When Pb₂PdEu (Cmcm, #63) is calculated with r2SCAN, the sizes of spin moments (with spin-orbit coupling, Eu) is 6.83 μB.

When GaPtMnV (F-43m, #216) is calculated with r2SCAN, the sizes of spin moments (with spin-orbit coupling, V) is 2.27 μB, the sizes of spin moments (with spin-orbit coupling, Mn) is 3.65 μB and the net spin moment (with spin-orbit coupling) is 1.18 μB per formula unit.

When Tl₅Gd₃ (Cmcm, #63) is calculated with r2SCAN, the sizes of spin moments (with spin-orbit coupling, Gd) is 7.20 μB.

We ran r2SCAN on Pu₂NiCaN₄ (Cmcm, #63) and found that its sizes of spin moments (with spin-orbit coupling, Ni) is 0.92 μB, its sizes of spin moments (with spin-orbit coupling, Pu) is 3.22 μB, its sizes of spin moments (with spin-orbit coupling, N) is 0.23 μB and its net spin moment (with spin-orbit coupling) is 5.71 μB per formula unit.

When VAgSrTe₃ (P2₁/m, #11) is calculated with r2SCAN+rVV10, the sizes of spin moments (with spin-orbit coupling, V) is 2.31 μB and the net spin moment (with spin-orbit coupling) is 2.14 μB per formula unit.

We ran r2SCAN+rVV10 on PuMnCsS₃ (Cmcm, #63) and found that its sizes of spin moments (with spin-orbit coupling, Mn) is 4.03 μB, its sizes of spin moments (with spin-orbit coupling, Pu) is 4.43 μB and its net spin moment (with spin-orbit coupling) is 0.14 μB per formula unit.

We ran r2SCAN+rVV10 on TaTlKBr₆ (P-31c, #163) and found that its sizes of spin moments (with spin-orbit coupling, Ta) is 0.60 μB and its net spin moment (with spin-orbit coupling) is 0.97 μB per formula unit.

We ran r2SCAN+U on NpFeSrO₅ (C2/c, #15) and found that its sizes of spin moments (with spin-orbit coupling, Fe) is 3.29 μB, its sizes of spin moments (with spin-orbit coupling, Np) is 1.01 μB and its net spin moment (with spin-orbit coupling) is 4.94 μB per formula unit.

We ran r2SCAN+rVV10 on OsAgLi₂Cl₈ (P-1, #2) and found that its sizes of spin moments (with spin-orbit coupling, Os) is 1.31 μB.

We ran r2SCAN+U on Cs3Pu2Br9 (P-3m1) and found that its sizes of spin moments (with spin-orbit coupling, Pu) is 4.59 μB.

We ran r2SCAN on Ir₆Co₅Fe (P2/m, #10) and found that its sizes of spin moments (with spin-orbit coupling, Fe) is 3.09 μB and its sizes of spin moments (with spin-orbit coupling, Co) is 2.00 μB.

When Pu₃BaRb₄O₁₂ (R-3, #148) is calculated with r2SCAN+U, the sizes of spin moments (with spin-orbit coupling, Pu) is 1.72 μB and the net spin moment (with spin-orbit coupling) is 5.61 μB per formula unit.

When NpSc₂Ba₃O₉ (P-3m1, #164) is calculated with r2SCAN, the sizes of spin moments (with spin-orbit coupling, Np) is 0.94 μB and the net spin moment (with spin-orbit coupling) is 0.95 μB per formula unit.

We ran r2SCAN on NpCe₂Na₃S₆ (C2/m, #12) and found that its sizes of spin moments (with spin-orbit coupling, Ce) is 1.01 μB, its sizes of spin moments (with spin-orbit coupling, Np) is 3.47 μB and its net spin moment (with spin-orbit coupling) is 5.86 μB per formula unit.

We ran r2SCAN on Fe₆TiHf₅ (Immm, #71) and found that its sizes of spin moments (with spin-orbit coupling, Fe) is 0.85 μB.

We ran r2SCAN on AuRhZr₂ (P4/mmm, #123) and found that its sizes of spin moments (with spin-orbit coupling, Zr) is 0.18 μB.

When Mg4MnTe4Se (I-4) is calculated with r2SCAN+rVV10, the sizes of spin moments (with spin-orbit coupling, Mn) is 4.39 μB.

When UPd₂Rb₂S₄ (C2/m, #12) is calculated with r2SCAN, the sizes of spin moments (with spin-orbit coupling, U) is 1.22 μB.

We ran r2SCAN+rVV10 on CeSr₂LiTe₄ (P2/m, #10) and found that its sizes of spin moments (with spin-orbit coupling, Ce) is 1.03 μB.

When Zn₂CoTa (P4mm, #99) is calculated with r2SCAN, the sizes of spin moments (with spin-orbit coupling, Co) is 1.47 μB.

We ran r2SCAN on Pu₂LiNaS₄ (Cmcm, #63) and found that its sizes of spin moments (with spin-orbit coupling, Pu) is 4.53 μB.

We ran r2SCAN on PuK₂Cs₃F₉ (P-3m1, #164) and found that its sizes of spin moments (with spin-orbit coupling, Pu) is 3.34 μB and its net spin moment (with spin-orbit coupling) is 3.84 μB per formula unit.

We ran r2SCAN+U on Ba4CrTa3O12 (Im-3m) and found that its sizes of spin moments (with spin-orbit coupling, Cr) is 2.31 μB, its sizes of spin moments (with spin-orbit coupling, Ta) is 0.21 μB and its net spin moment (with spin-orbit coupling) is 1.18 μB per formula unit.

When Np₂MnCuO₈ (P-1, #2) is calculated with r2SCAN+U, the sizes of spin moments (with spin-orbit coupling, Cu) is 0.64 μB, the sizes of spin moments (with spin-orbit coupling, Mn) is 3.28 μB and the net spin moment (with spin-orbit coupling) is 0.95 μB per formula unit.